HSE gives TaW5Pt2 intermetallic (No. 115) (remark: doubtful: it includes the strain energy of another functional's geometry) an energy of mixing from W3Pt and Ta3Pt in the Pm-3n structure of -9.613 meV/atom.